First-principles data

Q: What does DFT (PBEsol) give for Au3Cu2 (space group R-3m)?
A: The V/N is 15.1 A^3/atom.

Q: What does vdW-DF-cx give for HfMoZr2Si4 (space group Pmmm) (lattice parameters set to HfMoW2Si4 values)?
A: The average DOS within approximately ±0.2 eV of the Fermi level is 0.477 states/eV per atom.